| Compound | Symmetry | System | Method | Mean density of states in a window of roughly ±0.2 eV centred on EF [states/eV per atom] | Fermi velocity averaged over the Fermi surface [10⁵ m/s] | Spin polarization near EF [%] | Maximum site-projected spin moment [Bohr magnetons] |
|---|---|---|---|---|---|---|---|
| TiAu2 | I4/mmm | -0.8% biaxial strain in the (001) plane | PBE | 0.562 | 2.354 | 38.02 | 0.286 |